{"formula": "orthorhombic SrCu2Al5", "sg": "Immm", "xc": "DFT-r2SCAN", "450 nm reflectance [%]": 65, "550 nm reflectance [%]": 64, "633 nm reflectance [%]": 58, "650 nm reflectance [%]": 58}